Simulation summary

MACE-MPA-0+D3(BJ) (machine-learned potential) predicts that ordered Ba₀.₅Sr₁.₅Cu₂O₃ (#1) has a GH of 19.77 GPa, a Young's modulus (Voigt–Reuss–Hill average) of 52.63 GPa, a highest Γ-point phonon frequency of the simulation cell of 731.9 1/cm, a ΔE_mix vs. C2/m Ba₂Cu₂O₃ and C2/m Sr₂Cu₂O₃ of 5.425 meV per atom, a Poisson's ratio (Voigt–Reuss–Hill average) of 0.331 and a longitudinal wave speed cL in a polycrystal of 4.077 km s⁻¹.
PET-MAD-S 1.6 (machine-learned potential) predicts that NbMo₃N₄ (#156) has a GH of 164.1 GPa, a Young's modulus (Voigt–Reuss–Hill average) of 407.2 GPa, a single-crystal elastic constant C11 of 439.0 GPa, a single-crystal elastic constant C12 of 164.5 GPa, a single-crystal elastic constant C13 of 151.4 GPa and a single-crystal elastic constant C33 of 550.6 GPa.
PET-MAD-S 1.6 (machine-learned potential) gives Sc₄PtCu₂Al (#166) a GH of 43.14 GPa, a Young's modulus (Voigt–Reuss–Hill average) of 111.4 GPa, a single-crystal elastic constant C11 of 150.7 GPa, a single-crystal elastic constant C12 of 67.24 GPa, a single-crystal elastic constant C13 of 49.61 GPa and a single-crystal elastic constant C33 of 166.6 GPa.
PET-MAD-S 1.6 (machine-learned potential) gives Ti₂TaGe (#123) a GH of 46.91 GPa, a Young's modulus (Voigt–Reuss–Hill average) of 126.0 GPa, a single-crystal elastic constant C11 of 161.9 GPa, a single-crystal elastic constant C12 of 134.0 GPa, a single-crystal elastic constant C13 of 101.2 GPa and a single-crystal elastic constant C33 of 207.8 GPa.
PET-OMat-S (machine-learned potential) predicts that Cd3Zn3Te3SSe2 (Cm) has a GH of 18.57 GPa, a Young's modulus (Voigt–Reuss–Hill average) of 48.72 GPa, a highest Γ-point phonon frequency of the simulation cell of 248.9 1/cm, a ΔE_mix vs. Cm Cd₃Zn₃S₄Se₂ and Cm Cd₃Zn₃Te₄Se₂ of 19.00 meV per atom, a Poisson's ratio (Voigt–Reuss–Hill average) of 0.312 and a longitudinal wave speed cL in a polycrystal of 3.578 km s⁻¹.
PET-MAD-S 1.6+D3(BJ) (machine-learned potential) predicts that Zr2Sn2S7Se (Pm) has a GH of 20.17 GPa, a Young's modulus (Voigt–Reuss–Hill average) of 50.53 GPa and a Poisson's ratio (Voigt–Reuss–Hill average) of 0.253.
r²SCAN gives SrAl₂Ge₂O₈ (#147) a GH of 38.97 GPa, a Young's modulus (Voigt–Reuss–Hill average) of 102.6 GPa, a single-crystal elastic constant C11 of 164.1 GPa, a single-crystal elastic constant C12 of 79.65 GPa, a single-crystal elastic constant C13 of 53.80 GPa and a single-crystal elastic constant C33 of 141.1 GPa.
PET-MAD-S 1.6 (machine-learned potential) predicts that AgSnSb (#61) has a GH of 10.59 GPa, a Young's modulus (Voigt–Reuss–Hill average) of 30.10 GPa, a highest Γ-point phonon frequency of the simulation cell of 156.1 1/cm, a Poisson's ratio (Voigt–Reuss–Hill average) of 0.421, a longitudinal wave speed cL in a polycrystal of 3.192 km s⁻¹ and an isotropic aggregate VS of 1.176 km s⁻¹.
PET-OMAD-S (machine-learned potential) predicts that Mg6Ga2N (Fm-3m) has a GH of 31.50 GPa, a Young's modulus (Voigt–Reuss–Hill average) of 79.27 GPa, a single-crystal elastic constant C11 of 85.68 GPa, a single-crystal elastic constant C12 of 39.06 GPa, a single-crystal elastic constant C44 of 38.55 GPa and a Poisson's ratio (Voigt–Reuss–Hill average) of 0.258.
PET-OMat-S (machine-learned potential) gives Hf₅RuZn₄ (#123) a GH of 46.59 GPa, a Young's modulus (Voigt–Reuss–Hill average) of 124.3 GPa, a single-crystal elastic constant C11 of 165.7 GPa, a single-crystal elastic constant C12 of 101.9 GPa, a single-crystal elastic constant C13 of 109.6 GPa and a single-crystal elastic constant C33 of 147.4 GPa.
PET-OMat-S (machine-learned potential) predicts that ordered SrAl₀.₂₅In₀.₇₅ (#6) has a GH of 13.12 GPa, a Young's modulus (Voigt–Reuss–Hill average) of 32.37 GPa, a highest Γ-point phonon frequency of the simulation cell of 222.7 1/cm, a Poisson's ratio (Voigt–Reuss–Hill average) of 0.234, a longitudinal wave speed cL in a polycrystal of 3.032 km s⁻¹ and an isotropic aggregate VS of 1.787 km s⁻¹.
HSE predicts that Sr₂La₂CoTe₂O₁₂ (#148) has a GH of 55.31 GPa, a Young's modulus (Voigt–Reuss–Hill average) of 142.1 GPa, a single-crystal elastic constant C11 of 210.1 GPa, a single-crystal elastic constant C12 of 96.20 GPa, a single-crystal elastic constant C13 of 56.78 GPa and a single-crystal elastic constant C33 of 166.8 GPa.
PET-OMAD-S (machine-learned potential) gives Pt₈PdCu₂ (#12) a GH of 65.57 GPa, a Young's modulus (Voigt–Reuss–Hill average) of 180.4 GPa, a Poisson's ratio (Voigt–Reuss–Hill average) of 0.376, a longitudinal wave speed cL in a polycrystal of 4.180 km s⁻¹, an isotropic aggregate VS of 1.864 km s⁻¹ and a Debye temperature derived from elastic moduli of 257.6 K.
PET-OMAD-S (machine-learned potential) predicts that Mg6Pt5Ag (P2/m) has a GH of 52.03 GPa, a Young's modulus (Voigt–Reuss–Hill average) of 135.8 GPa, a Poisson's ratio (Voigt–Reuss–Hill average) of 0.305, a longitudinal wave speed cL in a polycrystal of 4.130 km s⁻¹, an isotropic aggregate VS of 2.188 km s⁻¹ and a Debye temperature derived from elastic moduli of 291.1 K.
SevenNet-l3i5 (machine-learned potential) gives Co₅Pd (#123) a GH of 67.32 GPa, a Young's modulus (Voigt–Reuss–Hill average) of 176.9 GPa, a single-crystal elastic constant C11 of 276.5 GPa, a single-crystal elastic constant C12 of 33.27 GPa, a single-crystal elastic constant C13 of 154.2 GPa and a single-crystal elastic constant C33 of 223.8 GPa.
GGA-PBEsol predicts that Sr₂PdTeO₆ (#12) has a GH of 42.21 GPa, a Young's modulus (Voigt–Reuss–Hill average) of 113.1 GPa and a Poisson's ratio (Voigt–Reuss–Hill average) of 0.340.
MACE-MPA-0 (machine-learned potential) gives ordered PdPtNi₂Si₁.₅Ge₀.₅ (#6) a GH of 36.55 GPa, a Young's modulus (Voigt–Reuss–Hill average) of 102.4 GPa, a highest Γ-point phonon frequency of the simulation cell of 412.1 1/cm, a ΔE_mix vs. P21/m PdPtNi₂Ge₂ and P21/m PdPtNi₂Si₂ of 3.168 meV per atom, a Poisson's ratio (Voigt–Reuss–Hill average) of 0.401 and a longitudinal wave speed cL in a polycrystal of 4.585 km s⁻¹.
r²SCAN gives Ag₂HgGeS₂Te₂ (#5) a GH of 14.27 GPa, a Young's modulus (Voigt–Reuss–Hill average) of 38.55 GPa, a Poisson's ratio (Voigt–Reuss–Hill average) of 0.351, a longitudinal wave speed cL in a polycrystal of 3.165 km s⁻¹, an isotropic aggregate VS of 1.518 km s⁻¹ and a Debye temperature derived from elastic moduli of 169.2 K.
MACE-MPA-0 (machine-learned potential) gives ordered Sn₀.₅Si₁.₅GeC (#156) a GH of 39.83 GPa, a Young's modulus (Voigt–Reuss–Hill average) of 104.8 GPa, a single-crystal elastic constant C11 of 135.1 GPa, a single-crystal elastic constant C12 of 67.23 GPa, a single-crystal elastic constant C13 of 65.08 GPa and a single-crystal elastic constant C33 of 202.6 GPa.
EAM (force field) predicts that Pt₂PdNi₆ (#136) has a GH of 62.50 GPa, a Young's modulus (Voigt–Reuss–Hill average) of 169.6 GPa, a single-crystal elastic constant C11 of 304.1 GPa, a single-crystal elastic constant C12 of 114.4 GPa, a single-crystal elastic constant C13 of 173.4 GPa and a single-crystal elastic constant C33 of 249.1 GPa.
r2SCAN+rVV10 gives MoBr₄ (#12) a GH of 11.36 GPa, a Young's modulus (Voigt–Reuss–Hill average) of 28.95 GPa, a highest spin moment of any atom of 0.827 μ_B and a Poisson's ratio (Voigt–Reuss–Hill average) of 0.274.
PET-OMAD-S (machine-learned potential) predicts that Sr₃Pd₃Ga₂Sn (#38) has a GH of 23.79 GPa, a Young's modulus (Voigt–Reuss–Hill average) of 63.26 GPa, a highest Γ-point phonon frequency of the simulation cell of 169.3 1/cm, a ΔE_mix vs. P-62m SrPdGa and P-62m SrPdSn of 7.215 meV per atom, a Poisson's ratio (Voigt–Reuss–Hill average) of 0.330 and a longitudinal wave speed cL in a polycrystal of 3.660 km s⁻¹.
PET-OMat-S (machine-learned potential) predicts that Nb₄VMo₃Cr₁₆ (#215) has a GH of 49.71 GPa, a Young's modulus (Voigt–Reuss–Hill average) of 138.4 GPa, a highest Γ-point phonon frequency of the simulation cell of 396.4 1/cm, a ΔE_mix vs. F-43m NbVCr₄ and F-43m NbMoCr₄ of 1.623 meV per atom, a Poisson's ratio (Voigt–Reuss–Hill average) of 0.392 and a longitudinal wave speed cL in a polycrystal of 5.949 km s⁻¹.
GGA-PBEsol predicts that BaCuCoF₆ (#5) has a GH of 16.55 GPa, a Young's modulus (Voigt–Reuss–Hill average) of 45.49 GPa, a highest spin moment of any atom of 2.750 μ_B, a Poisson's ratio (Voigt–Reuss–Hill average) of 0.375, a longitudinal wave speed cL in a polycrystal of 4.289 km s⁻¹ and an isotropic aggregate VS of 1.919 km s⁻¹.